Simulation summary

- hexagonal Hf<sub>3</sub>NiBe<sub>2</sub>Al<sub>3</sub> intermetallic (P-62m, #189): r2SCAN meta-GGA interband part of Im ε(ω) at a photon energy of 3 eV 13, interband part of Im ε(ω) at a photon energy of 5 eV 9.1
- tetragonal Nb<sub>5</sub>B<sub>2</sub>Sb (I4/mcm, #140): r2SCAN meta-GGA interband part of Im ε(ω) at a photon energy of 0.5 eV 66, interband part of Im ε(ω) at a photon energy of 0.75 eV 51, interband part of Im ε(ω) at a photon energy of 1 eV 35, interband part of Im ε(ω) at a photon energy of 1.25 eV 31, interband part of Im ε(ω) at a photon energy of 1.5 eV 30, interband part of Im ε(ω) at a photon energy of 2 eV 22
- Y3Ni2 (Cmmm): r2SCAN meta-GGA interband part of Im ε(ω) at a photon energy of 3 eV 11, interband part of Im ε(ω) at a photon energy of 5 eV 4.8
- tetragonal uranium nickel germanide UNi<sub>2</sub>Ge<sub>2</sub> (I4/mmm, #139): r2SCAN meta-GGA interband part of Im ε(ω) at a photon energy of 3 eV 9.6, interband part of Im ε(ω) at a photon energy of 5 eV 11
- cubic UCu<sub>4</sub>Au intermetallic (F-43m, #216): r2SCAN meta-GGA interband part of Im ε(ω) at a photon energy of 3 eV 16, interband part of Im ε(ω) at a photon energy of 5 eV 10
- orthorhombic Zr<sub>3</sub>OsCu intermetallic (Cmcm, #63): r2SCAN meta-GGA interband part of Im ε(ω) at a photon energy of 0.5 eV 66, interband part of Im ε(ω) at a photon energy of 0.75 eV 65, interband part of Im ε(ω) at a photon energy of 1 eV 47, interband part of Im ε(ω) at a photon energy of 1.25 eV 31, interband part of Im ε(ω) at a photon energy of 1.5 eV 30, interband part of Im ε(ω) at a photon energy of 2 eV 24
- CuRh2O4 (Fd-3m): r2SCAN+U interband part of Im ε(ω) at a photon energy of 3 eV 7.4, interband part of Im ε(ω) at a photon energy of 5 eV 2.9
- MnCuZn2 (P4/mmm): r2SCAN meta-GGA interband part of Im ε(ω) at a photon energy of 3 eV 9.0, interband part of Im ε(ω) at a photon energy of 5 eV 6.1
- rhombohedral CaRhPd<sub>2</sub>Ga<sub>4</sub> intermetallic (R-3m, #166): r2SCAN meta-GGA interband part of Im ε(ω) at a photon energy of 3 eV 9.1, interband part of Im ε(ω) at a photon energy of 5 eV 7.0
- orthorhombic Ca<sub>2</sub>Ag<sub>2</sub>Ga intermetallic (Immm, #71): r2SCAN meta-GGA interband part of Im ε(ω) at a photon energy of 0.5 eV 34, interband part of Im ε(ω) at a photon energy of 0.75 eV 72, interband part of Im ε(ω) at a photon energy of 1 eV 46, interband part of Im ε(ω) at a photon energy of 1.25 eV 25, interband part of Im ε(ω) at a photon energy of 1.5 eV 24, interband part of Im ε(ω) at a photon energy of 2 eV 9.8
- tetragonal AgCu<sub>2</sub>SbTe<sub>4</sub> (I-42m, #121): r2SCAN+rVV10 interband part of Im ε(ω) at a photon energy of 3 eV 8.9, interband part of Im ε(ω) at a photon energy of 5 eV 6.6
- orthorhombic La<sub>3</sub>Pt<sub>3</sub>Zn intermetallic (Cmcm, #63): r2SCAN meta-GGA interband part of Im ε(ω) at a photon energy of 0.5 eV 81, interband part of Im ε(ω) at a photon energy of 0.75 eV 43, interband part of Im ε(ω) at a photon energy of 1 eV 39, interband part of Im ε(ω) at a photon energy of 1.25 eV 30, interband part of Im ε(ω) at a photon energy of 1.5 eV 27, interband part of Im ε(ω) at a photon energy of 2 eV 15
- tetragonal Ni<sub>5</sub>SiSb (P4/mmm, #123): r2SCAN meta-GGA interband part of Im ε(ω) at a photon energy of 3 eV 9.0, interband part of Im ε(ω) at a photon energy of 5 eV 8.3
- cubic CaRh<sub>2</sub>Sn intermetallic (Fm-3m, #225): r2SCAN meta-GGA interband part of Im ε(ω) at a photon energy of 0.5 eV 41, interband part of Im ε(ω) at a photon energy of 0.75 eV 40, interband part of Im ε(ω) at a photon energy of 1 eV 38, interband part of Im ε(ω) at a photon energy of 1.25 eV 32, interband part of Im ε(ω) at a photon energy of 1.5 eV 24, interband part of Im ε(ω) at a photon energy of 2 eV 12
- Zn2Ga5Al2 (P-1): r2SCAN meta-GGA interband part of Im ε(ω) at a photon energy of 3 eV 10, interband part of Im ε(ω) at a photon energy of 5 eV 2.0
- rhombohedral palladium selenide Pd<sub>2</sub>Se<sub>3</sub> (R-3c, #167): r2SCAN meta-GGA interband part of Im ε(ω) at a photon energy of 3 eV 9.1, interband part of Im ε(ω) at a photon energy of 5 eV 2.8
- orthorhombic Ca<sub>2</sub>PdZn<sub>5</sub> intermetallic (Cmcm, #63): r2SCAN meta-GGA interband part of Im ε(ω) at a photon energy of 0.5 eV 102, interband part of Im ε(ω) at a photon energy of 0.75 eV 66, interband part of Im ε(ω) at a photon energy of 1 eV 55, interband part of Im ε(ω) at a photon energy of 1.25 eV 37, interband part of Im ε(ω) at a photon energy of 1.5 eV 26, interband part of Im ε(ω) at a photon energy of 2 eV 15
- tetragonal MgTi<sub>2</sub>Ni<sub>2</sub> intermetallic (P4/mbm, #127): r2SCAN meta-GGA interband part of Im ε(ω) at a photon energy of 3 eV 14, interband part of Im ε(ω) at a photon energy of 5 eV 6.1
- tetragonal NbFeRuZn intermetallic (I-4m2, #119): r2SCAN meta-GGA interband part of Im ε(ω) at a photon energy of 3 eV 26, interband part of Im ε(ω) at a photon energy of 5 eV 9.7
- orthorhombic Ti<sub>3</sub>Mo<sub>2</sub>Ga intermetallic (Cmmm, #65): r2SCAN meta-GGA interband part of Im ε(ω) at a photon energy of 3 eV 20, interband part of Im ε(ω) at a photon energy of 5 eV 12
- tetragonal Rh<sub>4</sub>ZnAl<sub>5</sub> intermetallic (P4/mmm, #123): r2SCAN meta-GGA interband part of Im ε(ω) at a photon energy of 0.5 eV 63, interband part of Im ε(ω) at a photon energy of 0.75 eV 35, interband part of Im ε(ω) at a photon energy of 1 eV 28, interband part of Im ε(ω) at a photon energy of 1.25 eV 29, interband part of Im ε(ω) at a photon energy of 1.5 eV 24, interband part of Im ε(ω) at a photon energy of 2 eV 18
- rhombohedral PrAgAl<sub>2</sub> intermetallic (R-3m, #166): r2SCAN meta-GGA interband part of Im ε(ω) at a photon energy of 0.5 eV 84, interband part of Im ε(ω) at a photon energy of 0.75 eV 43, interband part of Im ε(ω) at a photon energy of 1 eV 25, interband part of Im ε(ω) at a photon energy of 1.25 eV 21, interband part of Im ε(ω) at a photon energy of 1.5 eV 20, interband part of Im ε(ω) at a photon energy of 2 eV 22
- tetragonal Y<sub>3</sub>Pd<sub>12</sub>In intermetallic (P4/mmm, #123): r2SCAN meta-GGA interband part of Im ε(ω) at a photon energy of 0.5 eV 64, interband part of Im ε(ω) at a photon energy of 0.75 eV 24, interband part of Im ε(ω) at a photon energy of 1 eV 17, interband part of Im ε(ω) at a photon energy of 1.25 eV 12, interband part of Im ε(ω) at a photon energy of 1.5 eV 14, interband part of Im ε(ω) at a photon energy of 2 eV 21
- tetragonal Y<sub>5</sub>AuGa<sub>2</sub> intermetallic (I4/mcm, #140): r2SCAN meta-GGA interband part of Im ε(ω) at a photon energy of 3 eV 6.8, interband part of Im ε(ω) at a photon energy of 5 eV 8.7
- orthorhombic SrGa<sub>2</sub> intermetallic (Imma, #74): r2SCAN meta-GGA interband part of Im ε(ω) at a photon energy of 0.5 eV 25, interband part of Im ε(ω) at a photon energy of 0.75 eV 24, interband part of Im ε(ω) at a photon energy of 1 eV 23, interband part of Im ε(ω) at a photon energy of 1.25 eV 25, interband part of Im ε(ω) at a photon energy of 1.5 eV 28, interband part of Im ε(ω) at a photon energy of 2 eV 26
- tetragonal strontium chromium nickel arsenide SrCrNiAs<sub>2</sub> (I-4m2, #119): r2SCAN meta-GGA interband part of Im ε(ω) at a photon energy of 0.5 eV 20, interband part of Im ε(ω) at a photon energy of 0.75 eV 10, interband part of Im ε(ω) at a photon energy of 1 eV 11, interband part of Im ε(ω) at a photon energy of 1.25 eV 12, interband part of Im ε(ω) at a photon energy of 1.5 eV 11, interband part of Im ε(ω) at a photon energy of 2 eV 11
- trigonal SrTaTeO<sub>6</sub> (P-31c, #163): r2SCAN meta-GGA interband part of Im ε(ω) at a photon energy of 3 eV 2.0, interband part of Im ε(ω) at a photon energy of 5 eV 1.2
- Y3Rh4In7 (C2/m): r2SCAN meta-GGA interband part of Im ε(ω) at a photon energy of 0.5 eV 83, interband part of Im ε(ω) at a photon energy of 0.75 eV 54, interband part of Im ε(ω) at a photon energy of 1 eV 39, interband part of Im ε(ω) at a photon energy of 1.25 eV 37, interband part of Im ε(ω) at a photon energy of 1.5 eV 24, interband part of Im ε(ω) at a photon energy of 2 eV 19
- monoclinic yttrium scandium zirconium nitride YSc<sub>2</sub>Zr<sub>3</sub>N<sub>6</sub> (C2/m, #12): r2SCAN meta-GGA interband part of Im ε(ω) at a photon energy of 0.5 eV 9.8, interband part of Im ε(ω) at a photon energy of 0.75 eV 4.3, interband part of Im ε(ω) at a photon energy of 1 eV 3.0, interband part of Im ε(ω) at a photon energy of 1.25 eV 1.9, interband part of Im ε(ω) at a photon energy of 1.5 eV 1.2, interband part of Im ε(ω) at a photon energy of 2 eV 0.53
- Ag5MgS4 (Immm): r2SCAN meta-GGA interband part of Im ε(ω) at a photon energy of 0.5 eV 6.3, interband part of Im ε(ω) at a photon energy of 0.75 eV 6.4, interband part of Im ε(ω) at a photon energy of 1 eV 6.7, interband part of Im ε(ω) at a photon energy of 1.25 eV 1.8, interband part of Im ε(ω) at a photon energy of 1.5 eV 0.80, interband part of Im ε(ω) at a photon energy of 2 eV 1.7
- LaY5Rh6 (Immm): r2SCAN meta-GGA interband part of Im ε(ω) at a photon energy of 3 eV 11, interband part of Im ε(ω) at a photon energy of 5 eV 8.3
- tetragonal palladium copper antimonide Pd<sub>9</sub>Cu<sub>2</sub>Sb (P4/mmm, #123): r2SCAN meta-GGA interband part of Im ε(ω) at a photon energy of 3 eV 11, interband part of Im ε(ω) at a photon energy of 5 eV 5.8